DFT results

Si, osmium interstitial defect, charge 0, spin 1, about Td symmetry, nucleus: Si with 4 Si at 2.35 to 2.36 Å, 8.17 Å from the atom with the most spin, mean of 12 alike; PBEsol on HSE06 geometries; site spin magnetisation (Voronoi-cell integration) 0.005 electrons
one W atom on suspended graphene with a C mono-vacancy under 2% tensile biaxial strain, where it lands, in a periodic sheet of 71 atoms; r2SCAN+rVV10; work function of the face carrying the atom 3.81 eV
surface reaction RuO3(OH)_ads + H_ads → RuO3_ads + H2O_ads on Ru/Si-terminated CsCl-structure RuSi(110); RPBE//rev-vdW-DF2 (remark: the saddle is only one stage's, and another may be higher; DFT didn't follow the whole path; a reactant or product has no intact minimum); Ea relative to separately adsorbed reactants 1.85 eV
gas-phase reaction CuCl(C2Me2) → CuCl + butyne, C2Me2: 2-butyne, butyne: 2-butyne; a collision-limit estimate on r2SCAN-D4//PBE0-D3(BJ) (remark: not checked against measurements); log10 of the upper-bound first-order rate constant (s⁻¹) in the high-pressure limit at 200 °C -5.6; log10 of the upper-bound first-order rate constant (s⁻¹) in the high-pressure limit at 300 °C -1.6; log10 of the upper-bound first-order rate constant (s⁻¹) in the high-pressure limit at 400 °C 1.1